formula  symmetry  functional  result
Ag<sub>2</sub>Al<sub>2</sub>S<sub>3</sub>Se  C2  MACE-MPA-0+D3(BJ) (machine-learned potential)  ΔH<sub>f</sub> -0.76 eV per atom
Cd3HgSb4As2P2  Cm  r2SCAN  ΔH<sub>f</sub> 0.14 eV per atom
ScRh<sub>3</sub>B<sub>2</sub>  P6/mmm  HSE06  elastic constant C<sub>33</sub> 363.6 GPa; elastic constant C<sub>44</sub> 128.0 GPa; Voigt-Reuss-Hill Poisson ratio ν<sub>VRH</sub> 0.289; aggregate compressional wave velocity V<sub>P</sub> 6.911 km s⁻¹; polycrystalline shear wave velocity 3.765 km s⁻¹; θ<sub>D</sub> from elastic constants 540.4 K
W<sub>2</sub>Ru<sub>6</sub>Al<sub>3</sub>Ga  I4mm  LDA  near-Fermi-level density of states (DOS, window half-width ≈ 0.4 eV) 0.550 states/eV per atom